Calculated properties

Li7TaAs4 (space group C2/c, No. 15) was studied in DFT (PBEsol), where its conduction-band effective mass equals 0.66 mₑ.

Si2GeO6 (space group C222, No. 21) (under uniaxial strain of +1.6% in the [100] direction, other dimensions fixed) was studied in DFT (PBE), where its conduction-band effective mass equals 0.54 mₑ.

SrMg2CaH8 (space group P-3m1, No. 164) was studied in DFT (LDA), where its conduction-band effective mass equals 0.53 mₑ.

Within DFT (PBE), TiWO5 (space group Pmma) is found to have a conduction-band effective mass of 0.47 mₑ.

Within DFT (PBEsol), Ba2NF (space group P-3m1, No. 164) (+3% (0001) biaxial strain) (remark: doubtful) is found to have a conduction-band effective mass of 0.67 mₑ.

ScGe2SbS5 (space group P3m1, No. 156) was studied in vdW-DF, where its conduction-band effective mass equals 0.62 mₑ.

AlB3N4 (space group Imm2) (at 1.5 GPa) was studied in revPBE+D3(BJ), where its conduction-band effective mass equals 0.57 mₑ.

Within DFT (PBEsol), LuH3O3 (space group P63, No. 173) (+3% (11-20) biaxial strain, out-of-plane dimension fixed) (remark: doubtful: a control may not isolate what it is meant to, or may not be quite as described) is found to have a conduction-band effective mass of 0.46 mₑ.